NiPS (space group Pca2₁, no. 29)
functional: DFT (r2SCAN)
density of states within about 0.4 eV of the Fermi energy: 0.571 states/eV per atom

Ta₂N (space group P3̄1m, no. 162), arsenic-for-nitrogen substitution (As_N) (site 2 of 2), 1/9 substitution
functional: rev-vdW-DF2
density of states within about 0.4 eV of the Fermi energy: 0.407 states/eV per atom

AlB2-type TiB₂ (space group P6/mmm, no. 191)
functional: optB88-vdW
density of states within about 0.4 eV of the Fermi energy: 0.143 states/eV per atom

Sc2TiN3 (space group I4/mmm)
functional: HISS
density of states within about 0.4 eV of the Fermi energy: 0.177 states/eV per atom

Ta2Co (space group I4/mcm), W substituting for Ta, 1 in 16
functional: hybrid DFT (HSE06)
density of states within about 0.4 eV of the Fermi energy: 0.648 states/eV per atom

TiVO₄ (space group Pnc2, no. 30), neutral vanadium vacancy defect (Va_V), supercell of 24 atoms
functional: DFT (LDA)
density of states within about 0.4 eV of the Fermi energy: 0.267 states/eV per atom
spin polarization around the Fermi energy: -29.49 %
M_tot per cell: 0.989 μ_B
largest on-site spin moment: 0.386 μ_B

W5MoAl2 (space group P-4m2)
functional: optB86b-vdW
density of states within about 0.4 eV of the Fermi energy: 0.406 states/eV per atom

Ba₃ScTa₂O₉ (space group P3̄m1, no. 164)
functional: hybrid DFT (HSE06)
density of states within about 0.4 eV of the Fermi energy: 0.181 states/eV per atom

LaRu2In2B (space group P4/mmm), neutral La vacancy, 24-atom cell
functional: r2SCAN+D3(BJ)+SOC
density of states within about 0.4 eV of the Fermi energy: 0.462 states/eV per atom

Ba₅Sr₄Ca₄ (space group P1̄, no. 2), neutral barium vacancy defect (v_Ba) (site 1 of 3), supercell of 26 atoms
functional: r2SCAN+D4
density of states within about 0.4 eV of the Fermi energy: 1.428 states/eV per atom

Sc₃PtGa₂Al₃ (space group P6̄2m, no. 189), manganese-for-scandium substitution (Mn_Sc), 1/9 substitution
functional: hybrid DFT (HSE06)
density of states within about 0.4 eV of the Fermi energy: 0.193 states/eV per atom
spin polarization around the Fermi energy: 7.92 %
M_tot per cell: 4.715 μ_B
largest on-site spin moment: 4.474 μ_B

Sr₂Ni₄SnSb₃ (space group P4̄m2, no. 115)
functional: vdW-DF-cx
density of states within about 0.4 eV of the Fermi energy: 0.615 states/eV per atom

Zr6IrTe2 (space group P-62m)
functional: SOGGA
density of states within about 0.4 eV of the Fermi energy: 0.718 states/eV per atom

CoAuIn₃ (space group P3m1, no. 156), neutral cobalt vacancy defect (v_Co), supercell of 30 atoms
functional: DFT (r2SCAN)
remark: doubtful: the average over energy may be far from the value at the Fermi level itself, and can even change the other way
density of states within about 0.4 eV of the Fermi energy: 0.376 states/eV per atom

MgSc3Au2 (space group Pmc21)
functional: DFT (PBEsol)
density of states within about 0.4 eV of the Fermi energy: 0.716 states/eV per atom

Pd₂Sn₃ (space group P6₃/mmc, no. 194), silver-for-palladium substitution (Ag_Pd), 1/12 substitution
functional: vdW-DF-cx
density of states within about 0.4 eV of the Fermi energy: 0.367 states/eV per atom